Computed values

compound  case  functional  remark  result
gaseous ZrFCl3  name: trichlorofluorozirconium  ωB97M-V//ωB97X-D3(BJ)  not checked against measurements  adiabatic ionization potential 11.35 eV; vertical electron affinity 0.75 eV; AEA 1.45 eV; anion vertical electron detachment energy (VEDE) 2.25 eV
gaseous MgI2  name: magnesium diiodide  PBE0-D3(BJ)//ωB97X-D3(BJ)  not checked against measurements  adiabatic ionization potential 9.44 eV; vertical electron affinity 0.63 eV; AEA 1.39 eV; anion vertical electron detachment energy (VEDE) 2.05 eV
gaseous Co(tBu-dad)  name: (1,4-di-tert-butyl-1,4-diazabutadiene)cobalt  B2GP-PLYP-D3(BJ)//ωB97X-D3(BJ)  not checked against measurements; a ground state's spin is unsure  adiabatic ionization potential 5.19 eV; AEA 0.63 eV; anion vertical electron detachment energy (VEDE) 0.77 eV
gaseous pyrimidine  -  CCSD(T)//ωB97X-D3(BJ)  not checked against measurements  AIE (cation rearranges) 9.40 eV
gaseous GaH2(NHtBu)  name: (tert-butylamido)dihydridogallium  ωB97M-V//ωB97X-D3(BJ)  not checked against measurements  adiabatic ionization potential 8.12 eV
gaseous [ZnCl2]2  name: zinc dichloride dimer  ωB97M-V//ωB97X-D3(BJ)  not checked against measurements  adiabatic ionization potential 11.12 eV; vertical electron affinity 0.49 eV; adiabatic EA with rearrangement of the anion 1.91 eV; vertical detachment energy of the rearranged anion 3.60 eV
gaseous Cu  name: copper atom  ωB97M-V//ωB97X-D3(BJ)  not checked against measurements  adiabatic ionization potential 7.70 eV
gaseous BHCl  name: chlorohydridoboron  ωB97M-V//ωB97X-D3(BJ)  -  adiabatic ionization potential 7.43 eV